First-principles data

Mg2ScPt9 [R-3m] | MACE-MPA-0 (machine-learned potential) (remark: without LO-TO splitting) | highest phonon wavenumber at q = 0 (without LO–TO splitting): 248 cm^-1
ZnWN2 [P63/mmc] | HSE06 (remark: without LO-TO splitting) | highest phonon wavenumber at q = 0 (without LO–TO splitting): 772 cm^-1